DFT results

* InGaSe3 (Cc), neutral Se vacancy (next to 1 Ga and 1 In), 30-atom cell, from the pure elements: r2SCAN+D4 formation energy E$_f$ 1.5 eV
* ThBaCs$_2$S$_4$ (P2/m): DFT-HSE06 calculated largest eigenvalue gap in the neighborhood of the Fermi level 3.030 eV, calculated energy gap between occupied and unoccupied states 3.030 eV